First-principles data

formula & method & energy released on binding CO [kJ mol⁻¹] & energy released on binding N₂ [kJ mol⁻¹] & energy released on binding CO₂ [kJ mol⁻¹] & largest free sphere diameter [Å] \\
\hline
Cu form of Al-substituted siliceous chabazite containing 1 Ge & the DFT code (rVV10) & 152 & 75.0 & 39.8 & 3.4 \\